orthorhombic AuLa₂Rh₂ in Cmmm, No. 65, (110) surface plane, slab thickness = 3.8 Å
functional: DFT-HSE06
calculated E_gap: 0.0 eV

monoclinic Al₄As₃InSb₂ in C2, No. 5, (100) surface plane, slab thickness = 14.1 Å
functional: DFT-PBEsol
calculated E_gap: 0.5 eV

monoclinic N₄RuTiZr₂ in P2₁/m, No. 11
functional: HSEsol
calculated E_gap: 0.0 eV

trigonal Ni₃O₈Pt in P-3m1, No. 164
functional: vdW-DF-C09
calculated E_gap: 0.5 eV

monoclinic Ag₂Ca₃F₈ in P2/m, No. 10, (001) surface plane, slab thickness = 9.6 Å
functional: DFT-HSE06
calculated E_gap: 4.5 eV

PdFePt5 in Cm
functional: SCAN+rVV10
calculated E_gap: 0.0 eV

Ba4Au3 in R-3m
functional: DFT-PBEsol
calculated E_gap: 0.0 eV

orthorhombic NbPd₂ in Immm, No. 71, (010) surface plane, slab thickness = 11.7 Å
functional: DFT-HSE06
calculated E_gap: 0.0 eV